When a C atom (in C9H24N3Zr; bonded to 2 H, N and C; C-N 1.45 Å, C-C 1.53 Å; one of 2 alike) of the adsorbed product of the step Zr(NEtMe)4 → Zr(NEtMe)3* + NEtMe* on bare TiN(100) (coverage 0.86 per nm²) is calculated with r²SCAN ΔSCF on r²SCAN+rVV10 geometries (remark: not checked against measurements; the product may have lower forms; the hole is probably overscreened in this small cell), the core-level C 1s binding-energy shift (relative to C bonded to 2 H, N and C in gaseous Zr(NEtMe)4, after adding the adsorbate-free surface's work function) is -1.45 eV and the final-state (screening) part of the C 1s shift (relative to C bonded to 2 H, N and C in gaseous Zr(NEtMe)4, after adding the adsorbate-free surface's work function) is -1.77 eV. When a near-interface N-Ga3 dangling bond for Al2SiO5 on GaN(0001) (1.0 Å into the GaN from interface 2, the N face, (000-1), of GaN against Al2SiO5, total charge 0, reaction: N-H + H′2 → N-H′ + HH′) is calculated with RPBE + transition-state theory with a kT/h prefactor (remark: one path at one site in one model; not checked against measurements), the log10 of the forward rate constant (s⁻¹) from the ZPE-corrected barrier at 125 °C is -13.0, the log10 of the forward rate constant (s⁻¹) from the ZPE-corrected barrier at 400 °C is -2.2, the log10(k_reverse [s⁻¹]) at 125 °C, incl. ZPE is -12.9 and the log10(k_reverse [s⁻¹]) at 400 °C, incl. ZPE is -2.1. We ran r2SCAN on Si substituting for Al at the coincidence interface of RuAl(110) with O-terminated α-quartz SiO2(0001) (substituting on the most open Al site, one solute atom per 1.26 nm², matched at 10:6 surface cells, rotated by 0°, SiO2 strained by 1.1% and -1%) (remark: not checked against measurements; an idealized interface, with no sites tried inside the SiO2; the partner has distorted; may not be fully relaxed; the host has moments that may be an artifact; the interface was relaxed in a higher electronic state) and found that its energy of the segregated solute minus that of the solute on a substitutional site in bulk RuAl is 0.15 eV. When CHOH adsorbed on Si-terminated HfSi(210) (axes b < c < a) is calculated with rev-vdW-DF2 (remark: this method missed its lab check), the E_form (ref. CH4(g), H2O(g), H2(g)) is 1.14 eV. We ran HSE06 on single Al adatom on a freestanding 1T-SnS2 monolayer (remark: depends on the cell's size; the adatom has sunk in, nearly as a split interstitial; the same atoms are lower as another defect; a charge is only barely stable; such values missed their lab check) and found that its (0/−) CTL above the VBM is 2.46 eV, its (0/−) CTL below the CBM is 0.06 eV and its vacuum-aligned ε(0/-1) is -4.98 eV. When an O atom (bonded to 1 Ga and 2 Zn; 3.46 Å from the defect) at interstitial H (charge +1; as a hydroxyl; nearest metals Ga at 2.5 Å, Zn at 2.6 Å, Zn at 2.7 Å, Ga at 2.8 Å and Zn at 3.0 Å) in amorphous Ga-Zn oxide (Ga:Zn = 1:2) is calculated with HSE06 on r²SCAN geometries (remark: such values missed their lab check; a learned potential made the glass; includes a lasting rearrangement of the glass; the sign means little, as η is near 1), the ¹⁷O QCC (C_Q) is 5.33 MHz. We ran PBEsol ΔSCF on r²SCAN+rVV10 geometries on an F atom (in F4Mo; bonded to Mo, and to Hf of the surface) of reacted MoF6 (split into F4Mo (on Hf and O) and 2 × F (on Hf)) on bare monoclinic HfO2(001) (coverage 0.95 per nm²) (remark: not checked against measurements; the surface is metastable, as it has a lower form; other products may be lower) and found that its F 1s BE shift (reference: F attached to Mo in MoF6 vapor) is -1.74 eV. We ran r²SCAN+rVV10 on one H2O molecule in La2Si2O7 (amorphous) (most stable site in a single supercell, center 2.52 Å from the nearest unperturbed host atom, shortest guest–host distance d(H–O) = 1.66 Å, static) (remark: a learned potential made the glass; for the intact gas, which may also react with the glass) and found that its harmonic vibrational frequency of the guest's 7th highest mode with the glass atoms frozen is 320 cm⁻¹, its harmonic vibrational frequency of the guest's 8th highest mode with the glass atoms frozen is 280 cm⁻¹ and its harmonic vibrational frequency of the guest's 9th highest mode with the glass atoms frozen is 170 cm⁻¹.